Computed values

Q: What does hybrid DFT (HSE06) give for Cl on C's site next to Ti on Si's site in 4H-SiC (P63mc) (4H polytype, charge +1, spin 1, on the quasi-cubic site of C and the quasi-cubic site of Si, about Cs symmetry, nucleus: Si with 3 C at 1.83 to 1.84 Å and 2 Si at 2.61 to 2.62 Å, 4.14 Å from the atom with the most spin) (remark: the ground state is unsure)?
A: The integrated spin magnetization in the atom's Voronoi volume is 0.361 electrons, the l = 0 projected spin population in the atom's PAW sphere is 0.017 electrons, the PAW-sphere p spin population of the atom is 0.157 electrons and the atomic d spin population ρ_d (PAW sphere) is 0.011 electrons.

Q: What does DD-PBE0 on HSE06 geometries give for an O-site vacancy complexed with Zr substituting for Hf in HfO2 (Pca21) (charge -1, spin 1/2, on the O site with 4 Hf at a mean 2.18 Å, about C1 symmetry, nucleus: Zr with 6 O at 2.10 to 2.42 Å, part of the defect and with the most spin) (remark: the electron may be partly the host's own)?
A: The integrated spin magnetization in the atom's Voronoi volume is 0.376 electrons.